DFT results

Task: estimate the r2SCAN+rVV10 result for C12H36Br8N6O2Pd3 (P-1).
Answer: shortest H–O distance 0.97 Å, shortest N–H distance 1.02 Å, shortest H–C distance 1.09 Å, shortest N–Pd distance 2.05 Å, shortest H–Br distance 2.36 Å and shortest Pd–Br distance 2.45 Å

Q: What does r2SCAN+rVV10 give for CsRb5Bi2 (P3m1)?
A: The shortest Rb–Bi distance is 3.71 Å, the shortest Cs–Rb distance is 3.80 Å and the Rb–Rb nearest-neighbor distance is 3.83 Å.

Task: estimate the DFT-r2SCAN result for K2BaPuO4 (P2/m).
Answer: shortest Pu–O distance 2.15 Å, shortest Ba–O distance 2.63 Å and shortest K–O distance 2.73 Å

Task: estimate the DFT-r2SCAN result for KBa3RhO6 (R-3c).
Answer: shortest Rh–O distance 2.01 Å, shortest K–O distance 2.61 Å and shortest Ba–O distance 2.71 Å